Calculated properties

When FeNiPdPt [Pmmm] (at p = 4 GPa) is calculated with DFT (PBE), the longest Ni bond length in the first coordination shell is 2.709 Å and the volume change is -1.954 %. When CoNi2Si6 [Immm] (at p = 5 GPa) is calculated with DFT (r2SCAN), the longest Ni bond length in the first coordination shell is 2.306 Å and the volume change is -2.527 %. We ran DFT (PBE) on nickel diantimonide (NiSb2) [Pnnm] ((001) in-plane biaxial strain of -2.4%) and found that its longest Ni bond length in the first coordination shell is 2.585 Å and its lattice strain Δd/d0 of the (001) planes is 2.102 %. We ran DFT (PBEsol) on CoFe2Ni [Pmmm] ((100) in-plane biaxial strain of +2%) and found that its longest Ni bond length in the first coordination shell is 2.547 Å and its lattice strain Δd/d0 of the (100) planes is -1.371 %. When Pt2Mo-type Ni2V [Immm] (under uniaxial strain of +1% in the [100] direction) is calculated with DFT (r2SCAN), the longest Ni bond length in the first coordination shell is 2.534 Å and the average transverse strain is -0.338 %. When Ni3Pt5 [Cmm2] ((100) in-plane biaxial strain of -1%) is calculated with DFT (PBE), the longest Ni bond length in the first coordination shell is 2.812 Å and the lattice strain Δd/d0 of the (100) planes is 0.965 %. We ran DFT (PBEsol) on GeNi2Pd2Si3 [Pm] ((001) in-plane biaxial strain of +2%) and found that its longest Ni bond length in the first coordination shell is 2.905 Å and its lattice strain Δd/d0 of the (001) planes is -2.340 %. We ran DFT (PBEsol) on PdNi2 [C2/c] (-1.6% biaxial strain in the (010) plane) and found that its longest Ni bond length in the first coordination shell is 2.682 Å and its lattice strain Δd/d0 of the (010) planes is 1.519 %.